monoclinic Sc$_6$Se$_2$S$_3$ in C2/m, phosphorus substituting for sulfur (P$_{S}$) (site 2 of 2), 1 in 9 by DFT (r2SCAN) -> lattice constant a 6.418 Å, lattice constant b 11.11 Å, lattice constant c 6.510 Å, mean distance from the doped site to its 6 nearest neighbours 2.553 Å, change in volume per atom 0.521 %
tetragonal Rh$_9$FeNb$_2$ in P4/mmm, manganese substituting for iron (Mn$_{Fe}$), 1 in 4 by DFT (PBEsol) -> lattice constant a 3.820 Å, lattice constant c 11.42 Å, mean distance from the doped site to its 12 nearest neighbours 2.679 Å, change in volume per atom 0.079 %